Calculated properties

In₃GaSe₃S (No. 6) by PET-OMat-S+D3(BJ) (machine-learned potential) => G_VRH 16.53 GPa, Hill-averaged Young's modulus 41.85 GPa, highest zone-center phonon frequency of the computed cell 282.4 cm^-1, ΔE_mix vs. Pm In₃GaSe₄ and Pm In₃GaS₄ 0.112 meV/atom